Computed values

Ba5OSb2Se in P4/mmm / GGA-PBEsol / atomic volume: 36.3 Å³/atom